r²SCAN predicts that Cu3Mn3O8 (space group #166) has an average volume per atom of 10.0 A^3/atom.
HSEsol gives Ba2SbBr (space group #225) an average volume per atom of 34.9 A^3/atom.
r²SCAN gives BeB11C3 (space group Cm) an average volume per atom of 7.1 A^3/atom.
r²SCAN predicts that AuInBi (space group #216) has an average volume per atom of 26.6 A^3/atom.
r²SCAN+U predicts that KMn3O6 (space group #8) has an average volume per atom of 14.1 A^3/atom.
r²SCAN+rVV10 gives PaIrSn (space group #216) an average volume per atom of 23.6 A^3/atom.
r²SCAN gives BaPt2Ga2 (space group #139) (NM calculation) an average volume per atom of 21.7 A^3/atom.
r²SCAN+rVV10 gives ordered K0.5Na0.5MnO2 (space group #59) an average volume per atom of 11.8 A^3/atom.
r²SCAN gives Hg3AsS4F (space group #186) an average volume per atom of 24.6 A^3/atom.
r²SCAN+U predicts that NiPd2O3 (space group #123) has an average volume per atom of 12.2 A^3/atom.
r²SCAN predicts that Ca2MnTe3 (space group #164) has an average volume per atom of 29.9 A^3/atom.
r²SCAN predicts that MoCoP (space group Pnma) has an average volume per atom of 11.9 A^3/atom.
r²SCAN+rVV10 predicts that LuTeF (space group #62) has an average volume per atom of 23.2 A^3/atom.
GGA-PBE predicts that TmPdIn (space group #189) has an average volume per atom of 21.5 A^3/atom.
HSEsol predicts that NbS2I2 (space group #2) has an average volume per atom of 29.6 A^3/atom.
GGA-PBE gives Cs2Se (space group Fm-3m) an average volume per atom of 51.3 A^3/atom.
r²SCAN gives LiFe(CN2)2 (space group #58) an average volume per atom of 10.4 A^3/atom.
r²SCAN predicts that KAgPtF6 (space group #156) has an average volume per atom of 13.7 A^3/atom.
r²SCAN+U gives FeZrF6 (space group #2) an average volume per atom of 15.5 A^3/atom.
r²SCAN gives Fe2InCrS6 (space group #2) an average volume per atom of 20.0 A^3/atom.
GGA-PBE predicts that Fe9Si (space group #65) has an average volume per atom of 11.3 A^3/atom.
r²SCAN+rVV10 predicts that B12Bi (space group #166) (NM calculation) has an average volume per atom of 9.9 A^3/atom.
r²SCAN gives TbRh2CuB2 (space group Cmmm) an average volume per atom of 12.7 A^3/atom.
r²SCAN+U predicts that cobalt oxyfluoride (space group #62) has an average volume per atom of 11.3 A^3/atom.